Formula & Symmetry & System & Functional & Remark & Result \\
\hline
Si & Fd-3m & ordered alloy with B on 1 of 32 Si sites, neutral Si31B cell of symmetry I-43m, in tension along [111], other stresses relaxed & r²SCAN & past the peak, where the crystal may have given way & stored elastic energy at 17.2% elongation 266.4 meV/atom \\
gas-phase dissociation BMe3(OH2) → BMe3 + H2O & - & - & CCSD(T)//ωB97X-D3(BJ) & not checked against measurements & BDE(0 K) 0.05 eV \\